ZrO2(-111) (monoclinic, fluorinated surface, 18.0 F/nm²), reaction Zr(N2H4)* + 4 F* → Zr vacancy + ZrF4(N2H4)(g) at a top Zr atom (originally bonded to 6 F; already out on the surface, 6.4 Å from its lattice site), restructured surface, 1.33 nm² supercell
functional: r2SCAN+rVV10
remark: not checked against measurements; a state may be metastable; includes a rearrangement of the surface; the surface has many rebuilt forms, and lower ones may exist; the surface is metastable, as it has a lower form
ΔE_des of the etch product: 2.98 eV